orthorhombic Ca2VO3 (Immm); DFT-r2SCAN; total magnetic moment per atom: 0.00 μ_B/atom